Q: What does harmonic transition-state theory on optB88-vdW//rev-vdW-DF2 give for the reaction CH3C* + O* → CH2C* + OH* on the Mo(111) surface (remark: the same calculation in rev-vdW-DF2 missed its lab check on barriers)?
A: The common logarithm of the rate constant of the forward reaction in s⁻¹ per site, at 200 °C and unit coverages is 3.5, the common logarithm of the rate constant of the forward reaction in s⁻¹ per site, at 300 °C and unit coverages is 5.1, the common logarithm of the rate constant of the forward reaction in s⁻¹ per site, at 400 °C and unit coverages is 6.3 and the log10(k_rev/s⁻¹) at 300 °C, per site at unit coverages is 7.6.

Q: What does harmonic transition-state theory on optB88-vdW//rev-vdW-DF2 give for the reaction Ru(C2H5)Cp(CO)2* → Ru(C2H5)(CO)2* + (Cp)* on Ru(0001) precovered with 7.5 H per nm² (1.59 nm² cell) (remark: the same calculation in rev-vdW-DF2 missed its lab check on clean surfaces' barriers; DFT didn't follow the whole path; may be too fast, as any rise to the separated fragments isn't counted)?
A: The log10 of the forward rate constant in s⁻¹ at 200 °C is 7.5, the log10 of the forward rate constant in s⁻¹ at 300 °C is 8.5, the log10 of the forward rate constant in s⁻¹ at 400 °C is 9.1 and the log10 of the reactive sticking probability at 300 °C, assuming no blocking by the layer is 0.0.